DFT results

Calculations on Y2H2SOSe2 in #6 with DFT-LDA (remark: doubtful: the cell and its end members may not have kept one structure) yield an YHOSe–YHSSe mixing energy (P21/m endmembers as reference) of 96.69 meV atom⁻¹.